compound, space group, system, functional, result
ReMoO6, P4mm, -, PBE, V/N 13.7 Å3/atom
MgCr2O4, Cmc21, +1% uniaxial strain along [001], vdW-DF-C09, net spin moment 0.00 μB per atom